Simulation summary

formula & symmetry & method & result & measured \\
\hline
orthorhombic NbO$_2$F & Imma, no. 74 & DFT (r2SCAN) & D$_{calc}$ 4.12 g/cm³; cohesive energy (E$_{coh}$) 6.20 eV per atom & NbO2F (cubic, Pm-3m): density 4 g/cm³ (298 K) \\
VMoFe & I4mm & DFT (r2SCAN) & D$_{calc}$ 8.21 g/cm³; formation energy with respect to competing phases 196 meV/atom; cohesive energy (E$_{coh}$) 4.92 eV per atom; density of states at the Fermi level 0.65 per eV per atom & - \\
monoclinic SiAs & C2/m, no. 12 & r2SCAN+rVV10 & D$_{calc}$ 3.74 g/cm³; formation energy with respect to competing phases -35 meV/atom; cohesive energy (E$_{coh}$) 4.05 eV per atom & density 3.76 g/cm³ \\
orthorhombic CsNbB$_2$O$_6$ & Pmn2$_1$, no. 31 & r2SCAN+rVV10 & D$_{calc}$ 3.94 g/cm³; formation energy with respect to competing phases -14 meV/atom; cohesive energy (E$_{coh}$) 6.44 eV per atom & - \\
monoclinic Mg$_4$SbBr$_5$ & C2/m, no. 12 & r2SCAN+rVV10 & D$_{calc}$ 3.84 g/cm³; formation energy with respect to competing phases 94 meV/atom; cohesive energy (E$_{coh}$) 3.06 eV per atom & - \\
hexagonal Ba$_5$Tl$_2$In$_3$Sn & P$\bar{6}$m2, no. 187 & DFT (r2SCAN) & D$_{calc}$ 6.46 g/cm³; formation energy with respect to competing phases 40 meV/atom; cohesive energy (E$_{coh}$) 2.86 eV per atom; density of states at the Fermi level 0.32 per eV per atom & - \\
orthorhombic La$_2$AlSi$_2$ & Immm, no. 71 & DFT (PBEsol) & D$_{calc}$ 5.28 g/cm³; density of states at the Fermi level 0.86 per eV per atom & - \\
tetragonal AgLaOS & P4/nmm, no. 129 & r2SCAN+rVV10 & D$_{calc}$ 6.62 g/cm³; formation energy with respect to competing phases -28 meV/atom; cohesive energy (E$_{coh}$) 5.59 eV per atom & density 6.3 g/cm³ (directly measured, not from X-ray cell, measured density) \\
hexagonal NaNbTeS & P6$_3$mc, no. 186 & DFT (r2SCAN) & D$_{calc}$ 5.34 g/cm³; cohesive energy (E$_{coh}$) 4.23 eV per atom & - \\
rhombohedral Sb$_4$Te$_2$Se & R$\bar{3}$m, no. 166 & r2SCAN+rVV10 & D$_{calc}$ 6.27 g/cm³; formation energy with respect to competing phases 8 meV/atom; cohesive energy (E$_{coh}$) 2.83 eV per atom; density of states at the Fermi level 0.01 per eV per atom & - \\
monoclinic Na$_3$In(PO$_4$)$_2$ & P2$_1$/c, no. 14 & DFT (r2SCAN) & D$_{calc}$ 3.74 g/cm³; formation energy with respect to competing phases -14 meV/atom; cohesive energy (E$_{coh}$) 4.88 eV per atom & - \\
orthorhombic Rb$_2$TeSe$_2$ & Cmc2$_1$, no. 36 & r2SCAN+rVV10 & D$_{calc}$ 4.40 g/cm³; formation energy with respect to competing phases -57 meV/atom; cohesive energy (E$_{coh}$) 2.91 eV per atom & - \\
elpasolite K$_2$NaInF$_6$ & - & r2SCAN+rVV10 & D$_{calc}$ 3.59 g/cm³; formation energy with respect to competing phases 10 meV/atom; cohesive energy (E$_{coh}$) 4.12 eV per atom & - \\
orthorhombic Tl$_4$SrV$_2$O$_8$ & Pnnm, no. 58 & r2SCAN+rVV10 & D$_{calc}$ 6.98 g/cm³; formation energy with respect to competing phases 54 meV/atom; cohesive energy (E$_{coh}$) 5.01 eV per atom & - \\
orthorhombic CsTlSn$_2$Te$_4$ & I222, no. 23 & r2SCAN+rVV10 & D$_{calc}$ 6.10 g/cm³; formation energy with respect to competing phases 46 meV/atom; cohesive energy (E$_{coh}$) 2.99 eV per atom & - \\
orthorhombic Mg$_2$IrH$_2$ & Cmmm, no. 65 & DFT (r2SCAN) & D$_{calc}$ 6.42 g/cm³; formation energy with respect to competing phases -17 meV/atom; cohesive energy (E$_{coh}$) 3.48 eV per atom; density of states at the Fermi level 0.12 per eV per atom & - \\